DFT results

Si(111) with every top Si atom bearing a single H, etch step (*Si)SiH2F → *SiF + SiH2(g) (SiH2 leaving), periodic surface cell, 1.15 nm² in area by ωB97M-V//r2SCAN+rVV10 with a CCSD(T) cluster correction (remark: r2SCAN+rVV10 missed its lab check on barriers; a structure isn't fully relaxed; the products lie above the transition state; the saddle covers only part of the step) → overall activation energy with desorption included, taken as the largest climb from any state to a later one 2.89 eV
oxygen in-diffusion at Cu(100), θ_O = 1.7 atoms/nm², lowest surface minimum → lowest subsurface minimum ≤ 2.15 Å deep by RPBE on rescaled rev-vdW-DF2 geometries → overall electronic energy barrier (w/o ZPVE) 2.36 eV
outdiffusion of carbon at the PtSi(011) surface with Si termination, axes b < a < c, 1.3 C atoms/nm², from its most stable site up to 2.37 Å deep to that on the surface by BEEF-vdW on rescaled rev-vdW-DF2 geometries (remark: not checked against measurements; a host atom moved far off its site; the saddle leads to a state with a displaced host atom) → overall electronic energy barrier (w/o ZPVE) 0.57 eV
B migration toward the interior of Al3Sc at its Al/Sc-terminated (111) facet, 1.1 B atoms/nm², from the lowest-energy site within 2.15 Å below the surface to the lowest-energy site at a depth of 2.15–4.3 Å by BEEF-vdW on rescaled rev-vdW-DF2 geometries (remark: not checked against measurements; a host atom moved far off its site) → overall electronic energy barrier (w/o ZPVE) 1.90 eV
Rh(111) at a terrace loading of 4.0 F/nm², etch step *RhF3 + *F → RhF4(g) (the Rh is an adatom, and takes F from the terrace), periodic surface cell, 0.99 nm² in area by RPBE//r2SCAN+rVV10 (remark: not checked against measurements; a higher saddle may lie on the way; its electronic state is in doubt; r2SCAN+rVV10's magnetism here may be an artefact; the open-shell product is less sure) → overall activation energy with desorption included, taken as the largest climb from any state to a later one 2.11 eV
hydroxylated α-Al2O3(0001) surface (15.3 bridging OH nm⁻²), reaction O-H* + Al(OiPr)3 → O-Al(OiPr)2* + iPrOH (first ligand exchange), slab model with a 1.37 nm² lateral cell by ωB97M-V//r2SCAN+rVV10 (remark: r2SCAN+rVV10 missed its lab check on barriers; other bonds change too) → overall reaction barrier, maximum energy rise from any state to a subsequent state, including product desorption 1.44 eV
inward diffusion of O at the ferromagnetic Ni(111) surface, 2.1 O atoms/nm², from its most stable site up to 2.15 Å deep to that 2.15 to 4.3 Å deep by BEEF-vdW on rescaled rev-vdW-DF2 geometries → overall electronic energy barrier (w/o ZPVE) 1.62 eV
Nb(110) with 3.3 F per nm² on its terrace, etch step *NbOF + *F → NbOF2(g) (the Nb is an adatom, and takes F from the terrace), 1.23 nm² cell by RPBE//r2SCAN+rVV10 (remark: not checked against measurements; a higher saddle may lie on the way; the open-shell product is less sure) → overall activation energy with desorption included, taken as the largest climb from any state to a later one 2.94 eV
hydroxylated α-cristobalite SiO2(101) with 4.9 single silanols per nm², reaction O-H* + Sn(tBu)(NMe2)3 → O-Sn(tBu)(NMe2)2* + HNMe2 (first ligand exchange), slab model with a 1.63 nm² lateral cell by ωB97M-V//r2SCAN+rVV10 (remark: r2SCAN+rVV10 missed its lab check on barriers; no saddle was found; the barrier from the intact adsorbed state is unknown) → overall reaction barrier, maximum energy rise from any state to a subsequent state, including product desorption 0.43 eV
H out-diffusion at the Mo(110) surface, H areal density 1.8 nm⁻², from the energetically preferred site 2.15–4.3 Å below the surface to that in the top 2.15 Å by rev-vdW-DF2 → overall electronic energy barrier (w/o ZPVE) 0.36 eV, zero-point energy correction to the barrier -0.04 eV, frequency factor at 300 °C 1.1e+13 s⁻¹
hydroxylated monoclinic HfO2(001), with 7.6 bridging OH per nm², etch step *Hf + *OH + HF(g) + H2O(g) → *Hf-F + H2O(g) + H2O(g) (HF turning OH into H2O, with H2O as the proton's relay), 1.06 nm² cell by ωB97M-V//r2SCAN+rVV10 (remark: not checked against measurements; a better way to the gas may need less; a lower path may exist; the barrier may be largely the molecule's release from another site) → overall activation energy with desorption included, taken as the largest climb from any state to a later one 1.89 eV
chlorine-passivated germanium (001) surface with 2×1 periodicity, reaction SiH3(g) + Cl* → SiH3Cl(g) (abstraction by a radical) at a surface Ge atom, slab model with a 2.56 nm² lateral cell by HSE06-D3(BJ)//r2SCAN+rVV10 with a CCSD(T) cluster correction (remark: r2SCAN+rVV10 missed its lab check on barriers; no saddle was found; the barrier from the intact adsorbed state is unknown) → overall reaction barrier, maximum energy rise from any state to a subsequent state, including product desorption 0.32 eV